DFT results

Mg4CdTe5 (space group I-4), (310) surface
functional: r²SCAN
surface energy: 0.44 J/m²

BeCdGe2N4 (space group I-4), (110) facet
functional: r²SCAN
surface energy: 1.72 J/m²

Dy5Zn3 (space group I4/mcm), (110) surface
functional: r²SCAN
surface energy: 1.27 J/m²

Ga3Nb2Hf3 (space group P6_3/mcm), (0001) facet
functional: r²SCAN
surface energy: 2.28 J/m²

NaLaMgWO6 (space group C2/m), (001) surface
functional: r²SCAN
surface energy: 0.82 J/m²

strontium tellurate (space group Pbcn), (111) facet
functional: r²SCAN
surface energy: 0.69 J/m²

Pd20Sb7 (space group R-3), (0001) facet
functional: r2SCAN+rVV10
surface energy: 1.51 J/m²

ZrGe7Si16S48 (space group C2), (110) facet
functional: r²SCAN
surface energy: 0.46 J/m²

MoTaS4 (space group Pm), (102) facet
functional: r2SCAN+D4
surface energy: 0.63 J/m²

La3Sn (space group Pm-3m), (111) surface
functional: r²SCAN
surface energy: 0.79 J/m²

VSe2I2 (space group C2/m), (010) facet
functional: r2SCAN+rVV10
surface energy: 0.21 J/m²

Pt7SnS8O32 (space group P-1), (001) facet
functional: r²SCAN
remark: may be polar
surface energy: 0.50 J/m²

Au2MgO4 (space group I4_1/amd), (001) facet
functional: r2SCAN+U+rVV10
remark: may be polar
surface energy: 1.12 J/m²

MgSrO2 (space group P3_121), (01-11) facet
functional: r²SCAN
surface energy: 1.28 J/m²

η6-Sn4Cu5, (110) facet
functional: r²SCAN
surface energy: 0.79 J/m²

Sn2CuCoHf2 (space group I-42d), (102) facet, no spin
functional: r²SCAN
surface energy: 2.00 J/m²

Au2Pd8Y (space group C2/m), (51-1) facet
functional: r²SCAN
surface energy: 1.35 J/m²

TlCsO2 (space group P6_3/mmc), (11-22) facet
functional: r²SCAN
surface energy: 0.29 J/m²

Mn5O8 (space group C2/m), (100) facet
functional: r²SCAN
surface energy: 0.84 J/m²

Al4OsEr2Si2 (space group I4/mmm), (001) facet
functional: r²SCAN
surface energy: 0.98 J/m²

PdTi3O (space group I4/mcm), (101) facet
functional: r²SCAN
surface energy: 1.99 J/m²

TiLa8Sr2Si5O26 (space group P1), (100) facet
functional: r²SCAN
surface energy: 0.93 J/m²

Heusler MnCo2Sb (space group Fm-3m), (331) facet
functional: r²SCAN
surface energy: 1.83 J/m²

AlPdMg (space group Imma), (100) facet
functional: r²SCAN
surface energy: 1.42 J/m²